First-principles data

compound & symmetry & case & functional & net magnetization [μ_B/atom] \\
\hline
TiNb2Mn3 & P4/mmm & +1% uniaxial strain along [100], other dimensions held & r2SCAN & 0.1 \\
NiSnO3 & #148 & -1.5% [11-20] uniaxial strain & r2SCAN & 0.4 \\